Ca and Ge co-doped wurtzite GaN (4.17% and 4.17% of cation sites, respectively), no applied stress, one SQS realization with cell contents Ga44Ca2Ge2N48 / LDA (remark: not checked against measurements) / static permittivity perpendicular to c (at fixed strain): 9.94 / static permittivity along c (at fixed strain): 10.93
a 2-atom Co cluster on bare monoclinic WO3(001), lowest form found, unreacted with the surface / r2SCAN+rVV10 (remark: this method missed its lab check; an atom lies within the surface) / binding energy per atom against free atoms (positive if bound): 3.75 eV
diffusion of the pair of substitutional S and a vacancy on Al sites along the coincidence interface of Al3Sc(111) with N-terminated WC-type TaN(0001), matched at 1:4 surface cells, rotated by 0°, TaN strained by -1.6% and -1.6% / PBEsol (remark: the same calculation in r2SCAN missed its lab check; an idealized interface; a lower path may exist) / migration barrier (along [10-1]): 1.66 eV / migration barrier (along [-12-1]): 1.66 eV / migration barrier in the easiest direction minus the bulk's: 0.31 eV / migration barrier in the easiest direction minus the bulk's, plus the segregation energy: -0.44 eV
Sc adatom on free-standing single-layer hexagonal BN with an SW defect, at the transition state for crossing the sheet / r2SCAN+rVV10 (remark: the highest hop lies on one face, not in the crossing) / height above the sheet's mid-plane: -1.85 Å / Bader charge of Sc: 1.10 e / Hirshfeld moment of Sc: 0.96 μB / net spin moment: 1 μB / shortest Sc-N distance: 2.06 Å / shortest Sc-B distance: 2.29 Å
HfN in Fm-3m, no. 225, vacancy-assisted Os migration, on the Hf sublattice, in a pair with one Hf vacancy / r2SCAN / Bader charge of Os (in the lowest state): 0.84 e / magnetic moment of Os (in the lowest state): 0 μB / relaxation volume (in the lowest state): -5.8 Å³ / shortest Os-N distance (in the lowest state): 2.20 Å
interstitial Cl in amorphous InGaZnO4 (cooled at 3 K/ps), at a site where it rests at charge -1 as a chloride ion, with Cl bonded to Zn at 2.47 Å, Zn at 2.59 Å, Zn at 2.83 Å, Fermi level at the conduction band minimum, against ½Cl2 / HSE06 (relaxed in HSE06) (remark: a learned potential made the glass; not checked against measurements; one site in one model; includes a lasting rearrangement of the glass) / formation energy (charge -1): -0.73 eV
the aqueous equilibrium [Hf(OH)4(H2O)2] + C5H9NO4 ⇌ [Hf(C5H7NO4)(OH)2(H2O)2] + 2 H2O, ligand, in any protonation state: L-glutamate / LC-ωPBE-D3(BJ)/SMD//B3LYP-D4 with no outer waters (remark: not checked against measurements, and ωB97M-V/SMD's mean absolute error on binding constants is 9.3 log units) / log10 of the equilibrium constant at 25 °C: 9.5
cubic Y2O3 in Ia-3, Al on Y's site next to N on O's site, charge -1, on the Y site with 6 O at 2.25 to 2.33 Å / r2SCAN (remark: such values missed their lab check, which had only other elements) / initial-state Y 3d binding-energy shift from the perfect crystal (one atom 2.8 Å from the defect's centre): -0.51 eV / initial-state Y 3d binding-energy shift from the perfect crystal (one atom 2.9 Å from the defect's centre): -0.60 eV / initial-state Y 3d binding-energy shift from the perfect crystal (one atom 3.0 Å from the defect's centre): -0.35 eV / initial-state Y 3d binding-energy shift from the perfect crystal (one atom 3.6 Å from the defect's centre): -0.39 eV / initial-state Y 3d binding-energy shift from the perfect crystal (one atom 3.8 Å from the defect's centre): -0.37 eV / initial-state Y 3d binding-energy shift from the perfect crystal (one atom 3.9 Å from the defect's centre): -0.14 eV
ordered Hf0.5Zr0.5O2 in Pc, no. 7, (W_Hf–V_O) defect complex, polar orthorhombic phase, Hf and Zr in alternate (001) planes, charge -1, spin 1/2, on the O site with 1 Hf and 2 Zr at a mean 2.11 Å, about C1 symmetry, nucleus: O with 2 Zr at 2.10 to 2.17 Å, 1 Hf at 2.18 Å and 1 W at 2.28 Å, 2.28 Å from the atom with the most spin / r2SCAN on HSE06 geometries (remark: this charge is never the stable one; the ground state is unsure; in a test radical the isotropic part was over 25% off the all-electron value) / isotropic ¹⁷O hyperfine coupling a: -6.48 MHz / axial ¹⁷O hyperfine coupling b (A∥ = a + 2b): -3.08 MHz
isolated H adatom on Nb(110) / r2SCAN+rVV10 (remark: this method missed its lab check on barriers) / hopping diffusion barrier in the easiest direction: 0.299 eV
reaction AlH3(N(CH3)3)* → AlH3* + N(CH3)3* on Al/Ni-terminated NiAl(110) precovered with 3.7 (Cp) per nm², supercell area of 1.64 nm² / rev-vdW-DF2 (remark: this method missed its lab check on clean surfaces' barriers; the layer rearranges into a higher form than its reference, and a lower one may exist; only an estimate, as no saddle converged) / activation barrier from the adsorbed reactant: 0.82 eV
A-La2O3, (Sr_La–Zr_La) defect complex, minimum-energy configuration at every charge state / HSE06 (remark: not checked against measurements) / change in formation energy at a hydrostatic volume change of -1.5% (charge 0): -60 meV / change in formation energy at a hydrostatic volume change of +1.5% (charge 0): 39 meV / change in formation energy at -2% biaxial strain in the (001) plane (charge 0): -228 meV / change in formation energy at +2% biaxial strain in the (001) plane (charge 0): 130 meV / change in formation energy at -1% strain under uniaxial stress along [100] in the most favourable orientation (charge 0): -43 meV / change in formation energy at +1% strain under uniaxial stress along [100] in the most favourable orientation (charge 0): -34 meV
gaseous TaCl2I, name: dichloroiodotantalum / binary-encounter-Bethe (BEB) theory on G0W0 levels//ωB97X-D3(BJ) (remark: not checked against measurements; a ground state's spin is unsure) / peak total electron-impact ionization cross section: 17.5 Å² / electron energy at the peak of the ionization cross section: 61 eV
anatase TiO2 in I41/amd, Cr on Ti's site, charge +2, spin 1, about Cs symmetry, nucleus: Cr with 6 O at 1.62 to 2.06 Å, part of the defect and with the most spin / HSE06 (remark: transition-metal guests' couplings missed their lab check; a lower, rearranged state exists; the ground state is unsure; the orbital term is left out, and may be large) / isotropic ⁵³Cr hyperfine coupling a: 17.0 MHz / axial ⁵³Cr hyperfine coupling b (A∥ = a + 2b): 14.1 MHz
bixbyite Dy2O3, P_Dy, occupying the 8a position with 6 neighbouring O at an average of 2.28 Å, element-referenced chemical potentials 0 eV (P) and 0 eV (Dy) / r2SCAN with HSE06 band edges (remark: the guest's 4f shell is frozen; not checked against measurements) / formation energy with Fermi level at valence band top (charge +2): 0.38 eV
HfAl in Cmcm, no. 63, (C_i–V_Hf) defect complex / PBEsol (remark: not checked against measurements; a lower pair with a displaced host atom isn't counted; only metastable, as the same atoms are lower as a pair) / formation energy relative to that of C's most stable site (extreme Hf-rich limit, where a native defect costs no energy): 3.87 eV / formation energy relative to that of C's most stable site (extreme Al-rich limit, where a native defect costs no energy): 2.71 eV / formation energy relative to that of C's most stable site (chemical potentials midway between their two extremes): 3.29 eV